First-principles data

Calculations on the gas-phase oxidative addition TaHCp2 + HBr → TaH2Cp2Br with ωB97X-D3(BJ) yield a Br-H distance (broken bond, in the product) of 2.57 Å, a Br-H Mayer bond order (broken bond, in the product) of 0.00, a Ta-Br distance (new bond in the product) of 2.66 Å, a Ta-Br Mayer bond order (new bond in the product) of 0.82, a Ta-H distance (new bond in the product) of 1.75 Å and a Ta-H Mayer bond order (new bond in the product) of 0.86. With r2SCAN ΔSCF on r2SCAN+rVV10 geometries, we obtain for an O atom (bonded to C and Hf; accepting an H bond from N; one of 4 alike) of intact adsorbed Hf(OMe)4 on β-phase Si3N4(0001) with F and NH densities of 6.0 and 6.0 per nm² (surface coverage 0.67 nm⁻²) (remark: its lab check passed, but had no case like this; at best metastable, as a reacted form is lower) a core-level O 1s binding energy (from the vacuum level of the adsorbate-free surface, calibrated to one measured line) of 536.31 eV.